Simulation summary

Formula, Functional, Remark, Gibbs adsorption energy within the harmonic approximation at 200 °C and 10 Pa [eV], Gibbs adsorption energy within the harmonic approximation at 300 °C and 10 Pa [eV], Gibbs adsorption energy within the harmonic approximation at 400 °C and 10 Pa [eV]
Mo(110) with adsorbed MoO2Br, r2SCAN+rVV10//rev-vdW-DF2, "the same calculation in rev-vdW-DF2 missed its lab check on binding energies; some starts fell apart, so it may be short-lived", -4.59, -4.29, -3.99